Computed values

[r²SCAN] AuBaIn6 (space group P4/mmm, #123): ε2^inter(0.5 eV) = 55, ε2^inter(0.75 eV) = 32, ε2^inter(1 eV) = 30, ε2^inter(1.25 eV) = 25, ε2^inter(1.5 eV) = 24, ε2^inter(2 eV) = 25